Formula; Case; Functional; Basal-plane resistivity scaling figure of merit (ρ0λ) [10⁻¹⁶ Ω m²]; c-axis resistivity scaling figure of merit (ρ0λ) [10⁻¹⁶ Ω m²]; Elastic strain energy [meV atom⁻¹]; Direction-averaged in-plane stress σip (positive for tension) [GPa]
titanium mononitride; +1% (001) biaxial strain; DFT-r2SCAN; 6.142; 6.008; 4.109; 6.652